In the lab, unstrained CdTe (zinc blende, F-43m) shows a band gap of 1.5 eV. HSE06 predicts that the cadmium telluride CdTe ((110) biaxial strain, ε = -1%) has a calculated electronic band gap of 1.51 eV.

PBEsol gives RbKNaRhH$_6$ [P3m1, No. 156] a static k value of 6.2.

SevenNet-l3i5 (machine-learned potential) predicts that In$_4$BPSb$_4$ [R3m, No. 160] has an elastic modulus C$_{44}$ of 12.98 GPa, a Poisson's ratio ν$_H$ in the Hill approximation of 0.422 and an empirical Vickers hardness estimate of 0.921 GPa.

r2SCAN gives the barium hafnium phosphide BaHfP$_2$ [R-3m, No. 166] (remark: without LO-TO splitting) a maximum zone-center phonon frequency (no LO-TO splitting) of 321 cm^-1.